DFT results

LDA run on InGaF6 [R-3], Si substituting for In, 1 in 4 (remark: doubtful) finished: total magnetic moment per cell = 0.000 μ_B, highest spin magnetic moment among all atomic sites = 0.000 μ_B
BLYP run on Sr2Ni3 [Immm] finished: cell volume per atom = 21.7 Å^3/atom
OFR2 run on SrPd2ZnAl [I-4m2] (remark: doubtful: it includes the strain energy of another functional's geometry) finished: formation enthalpy = -0.61 eV per atom
LDA+U run on Ba3ZrFe2O9 [P-3m1], S_O (next to 2 Fe), 11.1% S (remark: doubtful: the moment doesn't fit the electron count, so bands are partly filled on this k-mesh) finished: total magnetic moment per cell = 8.797 μ_B, highest spin magnetic moment among all atomic sites = 3.975 μ_B
PBEsol run on Zn8SSe7 [R3m], neutral Zn interstitial, 48-atom cell, from the pure elements finished: energy of formation = 2.72 eV
PET-MAD-S 1.6 (machine-learned potential) run on Pd4Cu3Sn2 [C2/m] finished: G_H = 26.88 GPa, E_VRH = 75.28 GPa, Hill-averaged Poisson ratio = 0.400, polycrystalline longitudinal sound velocity = 3.928 km/s, aggregate shear-wave velocity V_S = 1.601 km/s, Debye temperature from elastic wave velocities = 218.7 K
vdW-DF-C09 run on (010)-oriented TlCdSb surface [Pnma], 9.9 Å film finished: computed electronic band gap = 0.39 eV
HISS+SOC run on ordered Rb0.2Na0.8I [C2/m] finished: computed electronic band gap = 4.59 eV